First-principles data

* FeCo2NiB2 [No. 8], V_Fe (q = 0) defect, 36-site supercell, all Δμ = 0 relative to the elemental phases: PET-OMat-S (machine-learned potential) formation energy E_f 1.73 eV
* monoclinic InSe [No. 12], atomically thin sheet, 1-layer slab: PBE+D3 hole eff. mass (directional harmonic avg.) 0.668 m_0
* TiVO4 [No. 65], (010) surface, 13.2 Å slab: GGA-PBE net spin moment 0.17 μB per atom
* BaTaS3, (10-10) film, about 12 Å thick, with O for the outermost S: GGA-PBE WF 2.53 eV
* rock-salt AgCl [Fm-3m], (001) surface, 11.2 Å film: LDA (remark: doubtful: it includes the strain energy of another functional's geometry) surface energy σ 0.35 J m-2
* CaMn2Ge2 [No. 139], (100) surface, 3.9 Å slab: GGA-PBEsol net spin moment 1.26 μB per atom
* GeSn7 [No. 215]: GGA-PBE electronic density of states near the Fermi level (within about 0.4 eV) 0.115 states/eV per atom
* YSc2AlN4 [No. 25]: PET-OMat-S (machine-learned potential) V/N 11.8 Å3/atom
* FePd [No. 166], (11-20) surface, 8.1 Å slab: r²SCAN WF 4.33 eV
* CdZnO2 [Pmn21], (100) surface, 10.2 Å film: PBE+U (remark: doubtful: it includes the strain energy of another functional's geometry) surface energy σ 0.69 J m-2
* L12 ZrIr3 [No. 221]: LDA electronic density of states near the Fermi level (within about 0.2 eV) 0.662 states/eV per atom, ⟨vF⟩ 5.395 10⁵ m/s
* K3NbO8 [No. 121], Ca_K defect (12-fold site), 16.7% Ca-doped: GGA-PBEsol calculated largest gap near EF 2.707 eV, calculated electronic gap between occupied and empty levels 0.000 eV
* MnFePdNi [No. 25], (110) surface, 4.3 Å slab: LDA WF 4.76 eV
* CuPt-ordered InGaSb2, (11-20) surface, 6.7 Å slab: GGA-PBEsol electron affinity χ 4.61 eV
* alpha-TiCl3, atomically thin sheet, 3 layers thick: PBE+D3(BJ) calculated electronic band gap 0.00 eV
* beta-AgMgSb [No. 129], Si_Sb defect, site fraction 1/8: PET-OMat-S (machine-learned potential) substitutional energy 0.96 eV
* CoNiCu2 [No. 8], Ir_Co defect (next to 2 Co, 5 Cu and 5 Ni), site fraction 1/6: GGA-PBE unit-cell edge length a 8.436 Å, unit cell dimension b 2.518 Å, cell length c 8.848 Å, average distance from the dopant site to its 12 nearest neighbors 2.564 Å, relative change in mean atomic volume 1.641 %
* Ni3Sn4 [No. 12], (110) surface, 7.7 Å slab: r²SCAN WF 4.58 eV
* antifluorite Mg2Ge [No. 225], (111) surface, 7.4 Å slab: LDA calculated electronic band gap 0.63 eV [experiment: bulk Mg2Ge (antifluorite, Fm-3m): band gap = 0.54 eV (298 K, indirect)]
* Ta2O5 [No. 65]: PW91 calculated electronic band gap 2.18 eV [experiment: Ta2O5 (phase not stated): band gap = 3.85 eV (crystalline)]
* TiVSi4 [Amm2], (010) surface, 3.5 Å film: GGA-PBE electronic density of states near the Fermi level (within about 0.2 eV) 1.157 states/eV per atom
* AlN [F-43m], neutral Al vacancy, 54-atom cell, Al-rich: GGA-PBE formation energy E_f 8.83 eV
* GaNbO4 [Cmmm], (010) surface, 6.7 Å film: HSE06@PBE electron affinity χ 3.64 eV
* Sr2MgB2O6 [C2/m], (100) surface, 8.0 Å film: HSE06@PBE electron affinity χ 0.97 eV